At the r2SCAN level, Sr2Zn3In4Sn (space group P-4m2) shows an ε″ (interband, 3 eV) of 16 and an ε″ (interband, 5 eV) of 4.2.